{"compound": "vacuum-separated Hf0.5Zr0.5O2 (001) slab containing 4 cation planes and constructed from the non-centrosymmetric orthorhombic structure (space group Pca2_1)", "system": "slab with 2 H2O taken up per side in a 26 Å² cell, c as the polar axis, Hf planes alternating with Zr planes, positive/negative faces defined as cut", "method": "one-shot HSE06 on r2SCAN+rVV10 orbitals and geometries", "remark": "not checked against measurements; the film left that phase as it relaxed, and what it became depends on the search; sensitive to the arrangement of H; the k-mesh can miss a band edge", "IP of the P+ surface [eV]": 5.83, "IP on the negative side of the polarization [eV]": 5.82, "electron affinity (EA) on the face with positive polarisation charge [eV]": 0.64, "electron affinity of the negative polar surface [eV]": 0.63, "calculated energy band gap (counting any surface states) [eV]": 5.19}